Computed values

crystal & system & functional & remark & result \\
\hline
orthorhombic Hf$_{0.5}$Zr$_{0.5}$O$_{2}$(100)/amorphous SiO$_{2}$ stack & Hf atom (bonded to 7 O at 1.93 to 2.26 Å; 2.7 Å from the defect's centre; 1.3 Å into the orthorhombic Hf0.5Zr0.5O2 from the interface) at interstitial H (charge +1; 4.0 Å into the orthorhombic Hf0.5Zr0.5O2 from the interface) in a stack & r2SCAN ΔSCF on HSE06 geometries & atoms' shifts narrowly missed their lab check; one small model of the interface; the alloy is an ordered stand-in; the frozen core made Hf's shifts 21% too large in test molecules & core-level Hf 4f binding-energy shift (relative to the mean line inside the orthorhombic Hf0.5Zr0.5O2 without the defect) 0.21 eV \\
NF$_{3}$(ads) on clean Mo(110) & intact molecule, surface coverage 0.89 nm^-2 & r2SCAN+rVV10 & at best metastable, as a reacted form is lower in r2SCAN+rVV10 & shortest interfacial N-Mo bond, adsorbate N to substrate Mo 2.29 Å; largest change in F-N bond length on adsorption 0.026 Å \\